At the DFT-r2SCAN level, α-calcium pentafluoroaluminate shows an incompressibility of 86 GPa.
At the DFT-r2SCAN level, TlMoHf₂ (P4/mmm) shows an incompressibility of 132 GPa.